DFT results

[r2SCAN] B2Hf [P6/mmm, No. 191], substitutional copper impurity at the hafnium site (CuHf), rich limits set by the pure elements or spontaneous vacancies, ignoring other compounds (remark: not checked against measurements; may not be converged with the cell's size): E_sol(Cu), Hf-rich, μ_Cu = E_bulk(Cu) = 4.82 eV, E_sol(Cu), B-rich, μ_Cu = E_bulk(Cu) = 1.61 eV
[PBEsol (partly with r2SCAN force constants) + T-matrix and Boltzmann transport] BN [F-43m], As on B's site, charge +2, no free-carrier scattering (remark: the same calculation in r2SCAN missed its lab check on dopants that give free carriers; the defect's scattering is probably a little low; from a small supercell, whose images affect the defect strongly): κph (T = 300 K, n_def = 1 × 10¹⁷ cm⁻³) = 864 W/mK, phonon heat conductivity for 1 × 10¹⁸ defects per cubic centimetre at room temperature = 828 W/mK, lattice thermal conductivity κl (300 K, 1e19 defects/cm³) = 671 W/mK, κ_latt(300 K) at a defect concentration of 1×10²⁰ cm⁻³ = 352 W/mK, lattice thermal conductivity at room temperature for a defect concentration of 1 × 10²¹ cm⁻³ = 108 W/mK
[transition-state theory on HSE06-D3(BJ)//r2SCAN+rVV10] amorphous Al2O3 with 7.2 OH per nm², reaction C2H5O* + H* → EtOH at a full inhibitor layer of ethanol (bound by EtOH + OH* → C2H5O* + H2O; 5.4 per nm²), 1.11 nm² cell (remark: r2SCAN+rVV10 missed its lab check on layers' densities and losses; one patch of a glass that a learned potential made; the loss may only thin the layer; the slab has a lower form): base-10 logarithm of the per-site net rate in s⁻¹ at 150 °C, assuming no competing reactions = 7.1, base-10 logarithm of the per-site net rate in s⁻¹ at 250 °C, assuming no competing reactions = 9.0, base-10 logarithm of the per-site net rate in s⁻¹ at 350 °C, assuming no competing reactions = 10.2, base-10 logarithm of the per-site net rate in s⁻¹ at 450 °C, assuming no competing reactions = 10.8
[r2SCAN on r2SCAN+rVV10 geometries] bare RuAl(110), Cl atom (bonded to Si, and to Ru of the surface; one of 2 alike) of intact adsorbed SiMeCl3, coverage 1.00 per nm² (remark: at best metastable, as a reacted form is lower): Cl Bader charge (ground state) = -0.74 e, Bader charge on Cl in the core-hole state, including the charge of the hole = -0.15 e, Bader electrons gained by the adsorbate upon core-hole creation (overestimates the charge transfer) = 0.46